LAK on r2SCAN geometries run on a-Ga-Zn-O (cation ratio Ga:Zn = 1:2), Zn atom (bonded to 5 O; 3.85 Å from the defect) at an O vacancy holding one H (charge +1; as H on metal; the missing O was bonded to 1 Ga and 3 Zn; nearest metals Zn at 1.7 Å, Zn at 2.3 Å, Zn at 2.5 Å, Zn at 2.6 Å and Ga at 3.3 Å) (remark: such values missed their lab check; a learned potential made the glass; includes a lasting rearrangement of the glass) finished: C_Q(⁶⁷Zn) = 23.1 MHz
HSE06 on r2SCAN geometries run on amorphous Ga-Zn oxide (Ga:Zn = 1:5), Zn atom (bonded to 4 O; 2.81 Å from the defect) at interstitial H (charge -1; as a hydroxyl; nearest metals Zn at 2.2 Å, Zn at 2.4 Å, Zn at 2.4 Å, Zn at 2.4 Å and Zn at 2.8 Å) (remark: such values missed their lab check; a learned potential made the glass; it may ionize in a larger cell; metals trap two of the electrons, and in HSE06 such forms are almost never as stable as charge +1; includes a lasting rearrangement of the glass) finished: C_Q(⁶⁷Zn) = -13.4 MHz